Calculated properties

We ran HSE06 on r2SCAN geometries on an H atom (neighbours Zn at 1.71 Å (which has 4 O), Ga at 1.80 Å (4 O); nearest O at 2.43 and 2.44 Å) at interstitial H (charge -1; as H on metal; nearest metals Zn at 1.7 Å, Ga at 1.8 Å, Zn at 2.7 Å, Ga at 2.9 Å and Zn at 3.0 Å) in amorphous InGaZnO4 (remark: such values missed their lab check, which had only other elements; a learned potential made the glass; usually not the lowest form at this charge; the sign means little, as η is near 1) and found that its quadrupole coupling C_Q of ²H is 0.039 MHz and its field-gradient asymmetry η is 0.89.